Calculated properties

crystal	system	functional	remark	result
Mo(CO)6* + O* → Mo(CO)5* + CO2* step on the (110) surface of Mo	-	harmonic transition-state theory on RPBE//rev-vdW-DF2	a lower path, on which other bonds change too, may exist	lg(k$_{f}$/s⁻¹) at 200 °C, site-normalised, unit coverages -2.5; lg(k$_{f}$/s⁻¹) at 300 °C, site-normalised, unit coverages 0.3; lg(k$_{f}$/s⁻¹) at 400 °C, site-normalised, unit coverages 2.3; log10(k$_{rev}$/s⁻¹) at 300 °C, per site at unit coverages 7.4
surface reaction Ru(cyclo[CH$_{2}$CHCHCHCHCH])_ads → Ru_ads + cyclo[CH$_{2}$CHCHCHCHCH]_ads on Ru(10-11)	-	harmonic transition-state theory on rev-vdW-DF2	this method missed its lab check on barriers; the barrier may be too low, as DFT didn't follow the whole path	log10(k$_{f}$/s⁻¹) at 200 °C 6.9; log10(k$_{f}$/s⁻¹) at 300 °C 7.9; log10(k$_{f}$/s⁻¹) at 400 °C 8.7; log10(k$_{rev}$/s⁻¹) at 300 °C, per site at unit coverages 5.9
reaction Rh(acac)* + O* → Rh(CH3C(O)CHC(CH2)O)* + OH* on Rh(211)	acac: acetylacetonate	harmonic transition-state theory on optB88-vdW//rev-vdW-DF2	the same calculation in rev-vdW-DF2 missed its lab check on barriers	lg(k$_{f}$/s⁻¹) at 200 °C, site-normalised, unit coverages 1.1; lg(k$_{f}$/s⁻¹) at 300 °C, site-normalised, unit coverages 3.0; lg(k$_{f}$/s⁻¹) at 400 °C, site-normalised, unit coverages 4.4; log10(k$_{rev}$/s⁻¹) at 300 °C, per site at unit coverages -2.0
elementary step Ir(C$_{2}$H$_{4}$)* + * → Ir* + C$_{2}$H$_{4}$* on Ir(211)	-	harmonic transition-state theory on rev-vdW-DF2	this method missed its lab check on barriers	log10(k$_{f}$/s⁻¹) at 200 °C 5.2; log10(k$_{f}$/s⁻¹) at 300 °C 6.5; log10(k$_{f}$/s⁻¹) at 400 °C 7.3; log10(k$_{rev}$/s⁻¹) at 300 °C, per site at unit coverages 7.2